Calculated properties

DFT-HSE06 run on LiTlPuCl5 (space group C2/c, monoclinic) finished: computed least direct gap = 3.53 eV
DFT-HSE06 run on C20H30Br2Th (space group Fmm2) finished: computed least direct gap = 4.03 eV, computed band gap with spin-orbit coupling = 3.97 eV, computed least direct gap with spin-orbit coupling = 3.97 eV
DFT-r2SCAN run on Na2PtIr2S6 (space group C2/m, monoclinic) finished: computed least direct gap = 1.22 eV, computed band gap with spin-orbit coupling = 1.12 eV
DFT-HSE06 run on Cs3AcBi2O6 (space group P-3m1, trigonal) finished: computed least direct gap = 4.16 eV, computed band gap with spin-orbit coupling = 3.86 eV, computed least direct gap with spin-orbit coupling = 3.91 eV
DFT-HSE06 run on nickel manganite (space group P1, triclinic) finished: computed least direct gap = 1.78 eV
DFT-HSE06 run on Rb2PbCuF6 (space group I4/m, tetragonal) finished: computed least direct gap = 3.81 eV, computed band gap with spin-orbit coupling = 3.77 eV
DFT-HSE06 run on Ba8Sb4OF2 (space group I4/mmm) finished: computed least direct gap = 1.13 eV, computed band gap with spin-orbit coupling = 0.92 eV, computed least direct gap with spin-orbit coupling = 0.92 eV
DFT-HSE06 run on C15H12Br2O3 (space group P-1) finished: computed least direct gap = 3.72 eV, computed band gap with spin-orbit coupling = 3.72 eV
DFT-HSE06 run on Na2Li2OsO6 (space group P-31m, trigonal) finished: computed least direct gap = 2.61 eV, computed band gap with spin-orbit coupling = 2.39 eV, computed least direct gap with spin-orbit coupling = 2.52 eV
DFT-HSE06 run on Nb2Ru3Si2 (space group R3m, rhombohedral) finished: computed least direct gap = 1.21 eV, computed band gap with spin-orbit coupling = 0.65 eV
DFT-HSE06 run on Hg2GeS4 (space group I-42m, tetragonal) finished: computed least direct gap = 2.08 eV, computed band gap with spin-orbit coupling = 2.06 eV, computed least direct gap with spin-orbit coupling = 2.06 eV
DFT-HSE06 run on Sr6Au(CN2)2N3 (space group P2_12_12, orthorhombic) finished: computed least direct gap = 1.90 eV, computed band gap with spin-orbit coupling = 1.82 eV, computed least direct gap with spin-orbit coupling = 1.84 eV
DFT-HSE06 run on RbNaAgBi (space group P2_1/m, monoclinic) finished: computed least direct gap = 1.38 eV, computed band gap with spin-orbit coupling = 0.72 eV, computed least direct gap with spin-orbit coupling = 0.94 eV
DFT-HSE06 run on C2H2K2N8O5 (space group Pnna, orthorhombic) finished: computed least direct gap = 2.50 eV, computed band gap with spin-orbit coupling = 2.50 eV
GW (G0W0@r²SCAN) run on NaScAs2O7 (space group C2, monoclinic) finished: computed least direct gap = 7.03 eV, quasiparticle weight at valence top = 0.77, quasiparticle weight at conduction bottom = 0.83, computed band gap with spin-orbit coupling = 6.99 eV, computed least direct gap with spin-orbit coupling = 7.03 eV
DFT-HSE06 run on CaPrO(BO3) (space group Pnma, orthorhombic) (remark: 4f levels left out) finished: computed least direct gap = 5.52 eV